DFT results

ytterbium beryllium selenide (YbBe11Se12) in P31m, trigonal by HSE06 -> mass density 4.46 g/cm3, signed distance to the hull of all other phases (positive above) 85 meV/atom
BaAs2O6 in P-31m, trigonal by r2SCAN -> mass density 5.22 g/cm3, cohesive energy (E_coh) 4.67 eV/atom
barium platinum selenide (BaPtSe2) in Cmcm, orthorhombic by r2SCAN+rVV10 -> mass density 7.25 g/cm3, signed distance to the hull of all other phases (positive above) 95 meV/atom, cohesive energy (E_coh) 4.73 eV/atom, DOS(E_F) 0.09 per eV per atom
lanthanum ruthenium germanide (La5RuGe3) in Pnma, orthorhombic, nonmagnetic calculation by r2SCAN -> mass density 6.73 g/cm3, cohesive energy (E_coh) 4.98 eV/atom, DOS(E_F) 0.369 per eV per atom